Computed values

* single Pt adatom at a type-A step edge (square microfacet) of Cu(111): RPBE (remark: the adatom is metastable, as it's lower once it enters or rearranges the surface) energy at the lower step edge relative to the terrace -0.857 eV
* bare, unpassivated (-111) surface of the monoclinic polymorph of HfO2, Cl atom (bonded to Cl, and to Hf of the surface) of intact adsorbed Cl2, surface coverage 0.76 nm⁻²: r²SCAN ΔSCF on r²SCAN+rVV10 geometries (remark: its lab check passed, but had no case like this; at best metastable, as a reacted form is lower; less sure, as electrons probably drifted into a level that the hole pulls down) EB(Cl 2p3/2) (adsorbate-free surface E_vac = 0, calibrated to one experimental line) 206.32 eV
* wurtzite GaN (space group P6_3mc, No. 186), pair made of Li at the Ga position and B at the Ga position (LiGa–BGa), total magnetization (μB): 1 for q = -1, 0 for q = -2: DD-r²SCAN configuration coordinate displacement ΔQ for the -1/-2 transition 1.72 amu^½ Å, maximum displacement of any atom between the q = -1 and q = -2 geometries 0.25 Å
* the reaction MoOF4* + Si* → MoOF3* + SiF* on Mo(110) precovered with 10.7 Si per nm², 1.12 nm² cell: optB88-vdW//rev-vdW-DF2 (remark: the same calculation in rev-vdW-DF2 missed its lab check on clean surfaces' barriers; an adsorbed state may be short-lived; a lower path, on which other bonds change too, may exist; the barrier may be too low, as DFT didn't follow the whole path; DFT didn't follow the whole path) activation energy Ea (reference: reactants adsorbed separately) 0.54 eV
* the reaction Ru(acac)3* → Ru(CH3C(O)CHC(CH2)O)(acac)2* + H* on Ru(0001) precovered with 13.2 Al per nm², 1.59 nm² cell, acac: acetylacetonate: RPBE//rev-vdW-DF2 (remark: the surface itself rearranges; the search may have missed a lower arrangement of the layer; the reactant is unbound in this method, so this means little) transition-state energy relative to the adsorbed reactant 0.86 eV
* substitution step from [MoO2(C2HO4)2(H2O)] + C2H2O4 to [MoO2(C2HO4)2(C2H2O4)] + H2O in water, ligand, in any protonation state: oxalate: PBE0-D3(BJ)/SMD//B3LYP-D4 with no outer waters (remark: not checked against measurements, and ωB97M-V/SMD's mean absolute error on binding constants is 9.3 log units) log Keq at 25 °C -3.9
* β-ZrF4(100) plus one ZrF4 formula unit, reaction Zr(CH3COO)* + F* + CH3COOH(g) → Zr(CH3COO)2* + HF(g) at the added Zr atom (originally bonded to 6 F), surface unit cell of 1.54 nm²: HSE06-D3(BJ)//r²SCAN+rVV10 (remark: not checked against measurements) ΔE_uptake of the ligand -0.35 eV
* a shorted capacitor of polar (Pca21) Hf0.5Zr0.5O2 (111) between Ru(0001) electrodes, 6 cation planes thick, ordered alloy, hcp Ru strained to fit the film, abrupt single-domain model, polarization counted from cubic fluorite, with Ge in place of all the outermost cations at its top interface, polarized toward the top interface: LDA on r²SCAN+rVV10 geometries (remark: not checked against measurements; the film became distorted at an interface) electric field across the film thickness (negative when opposing the polarisation) 3.1 MV/cm
* W (space group Im-3m, No. 229), F adatom on the (110) surface, unreconstructed vicinal (5 4 -1) surface, steps along [1-11], terrace width 11.6 Å, one F per 8.2 Å of step length, F at a mid-terrace site coordinated to 3 terrace W: r²SCAN+rVV10 on rescaled PBEsol geometries (remark: not checked against measurements) ΔE vs. lowest-energy terrace site 0.02 eV
* rock-salt SrO supercell with 2 of its 16 Sr atoms replaced by Be, single quasi-random supercell, zero stress: DFT (PBEsol) (remark: not checked against measurements) energy with respect to 0.875 rock-salt SrO + 0.125 wurtzite BeO 193.5 meV per formula unit
* bare ZrN(100), ordered monolayer of the phosphonic acid C8H19O3P (R-PO(OH)2 → RPO3H* + ½ H2, R = octyl), 3.82 molecules per nm², 2 per cell: r²SCAN+rVV10 on rev-vdW-DF2 geometries (remark: this kind of calculation missed its lab check; such changes were mostly too negative) change in work function after coating (Δφ) 0.39 eV
* Al(acac)Cl2 on the Al-terminated NiAl(100) slab, acac: acetylacetonate: rev-vdW-DF2 (remark: this method missed its lab check; an adsorbate has partly split) adsorption energy E_ads (negative = bound) -3.55 eV, formation energy w.r.t. Al(s) + CH4(g) + H2O(g) + HCl(g) + H2(g) -2.46 eV
* surface step Si3H8* + F* → SiH3SiH2SiH2* + HF* on the Si-terminated TaSi2(10-12) surface carrying 15.7 preadsorbed F per nm², 1.53 nm² surface supercell: harmonic transition-state theory on r²SCAN+rVV10//rev-vdW-DF2 (remark: the same calculation in rev-vdW-DF2 missed its lab check on clean surfaces' barriers; the surface itself rearranges; the layer rearranges into a lower form than its reference; the layer has a lower arrangement that the search missed; the barrier may be far too high, as the path may not begin at the reactant's lowest pose; the layer rearranges into a higher form than its reference, and a lower one may exist; the search may have missed a lower arrangement of the layer; may include a further rebuilding of the surface) log10 of the reverse rate coefficient in s⁻¹ per surface site at 300 °C, for unit coverages of the reacting species -3.5
* isolated slab with 6 metal-atom layers built from bulk ferroelectric Pca21 ZrO2 in the (111) orientation, polar axis c, with 1 × (OH⁻ added on the positive face and H⁺ added on the negative face), doped with 1 Al for Zr and 1 interstitial H per 46 Å² cell, dopants in the outermost cation layer at the polarization's negative face: PBEsol on r²SCAN+rVV10 geometries (remark: not checked against measurements; includes a lasting rearrangement of the host; sensitive to the arrangement of H) change in vacuum-level offset upon doping (positive-polarization face minus negative-polarization face) -0.70 eV
* non-crystalline HfOF2, reaction Hf* + 4 F* + 3 HNMe2(g) → Hf vacancy + HfF(NMe2)3(g) + 3 HF(g) at a top Hf atom (originally bonded to 6 F), surface unit cell of 1.39 nm²: rev-vdW-DF2//r²SCAN+rVV10 (remark: r2SCAN+rVV10 missed its lab check on which materials etch; one site of one small amorphous model) energy of the overall reaction per atom removed 5.56 eV
* amorphous GaZnO_x (Ga/Zn = 1/1), O atom (neighbours Zn at 1.98 Å (which has 4 O), Zn at 1.98 Å (4 O), Zn at 2.01 Å (4 O), Zn at 2.03 Å (4 O); 2.69 Å from the defect) at an O vacancy (charge +2; the missing O was bonded to 1 Ga and 2 Zn; nearest metals Zn at 1.9 Å, Ga at 2.4 Å, Zn at 2.4 Å, Ga at 2.7 Å and Zn at 2.8 Å): LAK ΔSCF on r²SCAN geometries (remark: not checked against measurements; a learned potential made the glass; without the cell's charged background, about 0.2 eV higher per unit of positive charge) O 1s XPS binding energy shift vs. the mean over O atoms in the defect-free film -0.21 eV
* breakdown of O2 already adsorbed on mixed hafnium/nitrogen-terminated HfN(100) into 2 adsorbed oxygen atoms: harmonic transition-state theory on optB88-vdW//rev-vdW-DF2 (remark: the same calculation in rev-vdW-DF2 missed its lab check on barriers; no saddle was found on the path) base-10 logarithm of the forward reaction rate constant in s⁻¹ at 200 °C 13.0, base-10 logarithm of the forward reaction rate constant in s⁻¹ at 300 °C 13.1, base-10 logarithm of the forward reaction rate constant in s⁻¹ at 400 °C 13.1, log10 of the reverse rate coefficient in s⁻¹ per surface site at 300 °C, for unit coverages of the reacting species -15.9, log10 of the reactive sticking probability at 300 °C 0.0
* AlCl on the Al-terminated (10-11) surface of Ni2Al3: optB88-vdW//rev-vdW-DF2 (remark: the same calculation in rev-vdW-DF2 missed its lab check) adsorption energy E_ads (negative = bound) -2.19 eV, E_form (ref. Al(s), HCl(g), H2(g)) -1.99 eV
* amorphous Ta2O5 bearing 4.7 OH groups per square nanometer, C atom (in C8H20N2OTa; bonded to 2 H, N and C; C-N 1.47 Å, C-C 1.52 Å) of the adsorbed product of the step O-Ta(NtBu)(NEt2)2* + H2O → O-Ta(NtBu)(NEt2)(OH)* + HNEt2 (earlier: Ta(NtBu)(NEt2)3 binds at O-H and loses NEt2 as HNEt2), surface coverage 0.79 nm⁻²: PBEsol ΔSCF on r²SCAN+rVV10 geometries (remark: its lab check passed, but had no case like this; one small patch, and a learned potential made the glass; the surface is metastable, as it has a lower form; the product may have lower forms) EB(C 1s) (adsorbate-free surface E_vac = 0, calibrated to one experimental line) 290.75 eV
* Ta(N(CH3)2)4(NH2)* → Ta(N(CH3)2)3(NH2)* + N(CH3)2* over N-terminated ε-TaN(10-11): harmonic transition-state theory on rev-vdW-DF2 (remark: this method missed its lab check on barriers) base-10 logarithm of the forward reaction rate constant in s⁻¹ at 200 °C 6.7, base-10 logarithm of the forward reaction rate constant in s⁻¹ at 300 °C 7.7, base-10 logarithm of the forward reaction rate constant in s⁻¹ at 400 °C 8.5, log10 of the reverse rate coefficient in s⁻¹ per surface site at 300 °C, for unit coverages of the reacting species -12.0
* one excess Ir atom in organosilicate low-k dielectric (SiCOH) with 1/4 of bridges as CH2, electron chemical potential at midgap: r²SCAN+rVV10 on r²SCAN geometries (remark: not checked against measurements; the glass is a bond-switching model) charge state with the lowest formation energy 0.00 e
* hydroxylated m-ZrO2(-111) surface with terminal OH, bridging OH and H2O coverages of 2.3, 2.3 and 2.3 nm⁻², surface O atom (bonded to 3 Zr, and to Hf of the adsorbate; 1.7 Å below the adsorbate-free surface's top heavy atom) beside the adsorbed product of the step O-H* + Hf(NEtMe)4 → O-Hf(NEtMe)3* + HNEtMe, surface coverage 0.75 nm⁻²: HSE06 ΔSCF on r²SCAN+rVV10 geometries (remark: its lab check passed, but had no case like this; the product may have lower forms) EB(O 1s) (adsorbate-free surface E_vac = 0, calibrated to one experimental line) 534.53 eV, O 1s CLS relative to the substrate component 0.03 eV
* GaAlAs2 (space group P-4m2) in which Zn replaces 3.12% of the Al atoms (3.4×10²⁰ cm⁻³), ordered alloy, periodic dopants in charge state q = 0, undoped lattice parameters from r2SCAN, w/o SOC: TASK on r²SCAN geometries (remark: the same calculation in HSE06 missed its lab check) calculated band gap change of the undoped host at the same hole concentration in a jellium background 0.007 eV, hole effective mass from the plasma frequency (undoped host in jellium, same p) 0.465 m_e, ħω_p (unscreened, undoped host with jellium background, equal hole density) 1.01 eV
* an isolated pair of neutral La and Re atoms, lowest electronic state found, spin-unrestricted: scalar-relativistic r²SCAN expectation value of S² at a separation of 0.4 Å 2.01, expectation value of S² at a separation of 0.45 Å 2.00, expectation value of S² at a separation of 0.5 Å 2.02, expectation value of S² at a separation of 0.6 Å 1.01, expectation value of S² at a separation of 0.7 Å 1.00, expectation value of S² at a separation of 0.8 Å 1.01